Simulation summary

Formula; Space group; Functional; Remark; Formation energy referenced to the I4/mmm phases of Au3Cu2 and Pd3Cu2 [meV per atom]
Pd2AuCu2; Cmcm; HSE06; doubtful: the cell and its end members may not have kept one structure; -63.09